{"compound": "Y2Cu", "space_group": "#62", "method": "PBEsol, quasi-harmonic to first order", "mean linear thermal expansion at 300 K by PBEsol [10⁻⁶/K]": 11.8, "mean linear thermal expansion from 300 to 1000 K by PBEsol [10⁻⁶/K]": 12.2, "mean Grüneisen parameter at 300 K by PBEsol": 1.18, "thermal pressure coefficient at 300 K by PBEsol [MPa/K]": 2.05}